Calculated properties

| compound | space group | case | method | result |
|---|---|---|---|---|
| monoclinic AcCuSe2 (actinium copper selenide) | P2_1/c | H_i defect | the study of a defect in HSE06 (on r2SCAN's structures) | HSE06 defect acceptor level above the VBM 0.75 eV; HSE06 trap depth of the deepest defect level, relative to the nearest band edge 0.75 eV |
| Sr2FeH6 | Fm-3m | La on Sr's site | HSE06 hybrid DFT | HSE06 defect acceptor level above the VBM 3.73 eV |
| cubic Rb2PtH6 (rubidium platinum hydride) | Fm-3m | Ba_Rb defect | HSE06 hybrid DFT | HSE06 defect acceptor level above the VBM 5.08 eV |
| tetragonal NaLi2TaSe4 (sodium lithium tantalum selenide) | P-42m | H_i defect | the study of a defect in HSE06 (on r2SCAN+rVV10's structures) | HSE06 defect acceptor level above the VBM 2.08 eV; HSE06 trap depth of the deepest defect level, relative to the nearest band edge 1.34 eV; HSE06 donor level of H_i below the conduction band minimum 1.34 eV |